Simulation summary

r2SCAN+U+rVV10 run on EuTi16Ge15O48 [R3] finished: bulk modulus = 54 GPa
r2SCAN+rVV10 run on Sc2HfGe7Te12 [C2/m] finished: bulk modulus = 39 GPa
r2SCAN run on Mg2Cr8Ir4Pd9Ag [P4/mmm] finished: bulk modulus = 164 GPa
r2SCAN run on Au3Zn [I4/mmm] finished: bulk modulus = 147 GPa
r2SCAN run on Mg4HfSn4GeF30 [P1] finished: bulk modulus = 19 GPa
r2SCAN+rVV10 run on Cu3Al5As2Se6 [I-43m] finished: bulk modulus = 75 GPa
r2SCAN run on MgCr3N4 [Cmmm] finished: bulk modulus = 250 GPa
r2SCAN run on SrTiN2 [P4/nmm] finished: bulk modulus = 131 GPa